Computed values

Task: estimate the B2GP-PLYP-D3(BJ)//ωB97X-D3(BJ) result for the gas-phase ion-pair formation e⁻ + Mo(O)EtCl → MoEtCl⁺ + O⁻ + e⁻ (remark: not checked against measurements; a ground state's spin is unsure).
Answer: thermochemical threshold energy at 0 K 12.86 eV

Task: estimate the B2GP-PLYP-D3(BJ)//ωB97X-D3(BJ) result for dissociative electron capture by gaseous SiHFI2 to give SiFI2⁻ and atomic hydrogen (remark: not checked against measurements).
Answer: thermochemical threshold energy at 0 K 0.59 eV

Task: estimate the B2GP-PLYP-D3(BJ)//ωB97X-D3(BJ) result for the gas-phase dissociative electron attachment e⁻ + Ag(PMe3) → Ag⁻ + PMe3 (remark: not checked against measurements).
Answer: thermochemical threshold energy at 0 K -0.60 eV

Q: What does r2SCAN-D4//ωB97X-D3(BJ) give for F-atom loss on electron ionization of gaseous CoF3 (products: CoF2⁺ + F + 2 e⁻) (remark: not checked against measurements)?
A: The thermochemical threshold energy at 0 K is 14.20 eV.

Q: What does PBE0-D3(BJ)//ωB97X-D3(BJ) give for the ScBr + O⁻ channel of DEA to gaseous ScOBr (remark: not checked against measurements; a ground state's spin is unsure)?
A: The thermochemical threshold energy at 0 K is 5.55 eV.

Task: estimate the PBE0-D3(BJ)//ωB97X-D3(BJ) result for the gas-phase dissociative electron attachment e⁻ + CF3C≡CH → CF3CC + H⁻ (parent molecule: 3,3,3-trifluoropropyne) (remark: not checked against measurements).
Answer: thermochemical threshold energy at 0 K 5.11 eV

Task: estimate the PBE0-D3(BJ)//ωB97X-D3(BJ) result for the CHBr + H⁻ channel of DEA to gaseous CH2Br (remark: not checked against measurements; a ground state's spin is unsure).
Answer: thermochemical threshold energy at 0 K 3.93 eV

Q: What does CCSD(T)//ωB97X-D3(BJ) give for the gas-phase EI fragmentation pathway SnCl2I + e⁻ → SnClI + Cl⁺ + 2e⁻ (remark: not checked against measurements)?
A: The thermochemical threshold energy at 0 K is 14.84 eV.

Q: What does ωB97M-V//ωB97X-D3(BJ) give for the gas-phase dissociative electron attachment e⁻ + GeCl2(PMe3) → GeCl2⁻ + PMe3 (remark: not checked against measurements)?
A: The thermochemical threshold energy at 0 K is -0.35 eV.

Q: What does PBE0-D3(BJ)//ωB97X-D3(BJ) give for the gas-phase ion-pair formation e⁻ + InMe(OAc) → InMe⁺ + OAc⁻ + e⁻ (remark: not checked against measurements)?
A: The thermochemical threshold energy at 0 K is 7.05 eV.

Task: estimate the B2GP-PLYP-D3(BJ)//ωB97X-D3(BJ) result for the gas-phase dissociative electron attachment e⁻ + PMe2(OSiMe3) → PMe2⁻ + OSiMe3 (remark: not checked against measurements).
Answer: thermochemical threshold energy at 0 K 3.81 eV

Q: What does B2GP-PLYP-D3(BJ)//ωB97X-D3(BJ) give for the gas-phase dissociative ionization e⁻ + AlH2(NiPr2) → AlH(NiPr2)⁺ + H + 2 e⁻ (remark: not checked against measurements)?
A: The thermochemical threshold energy at 0 K is 9.40 eV.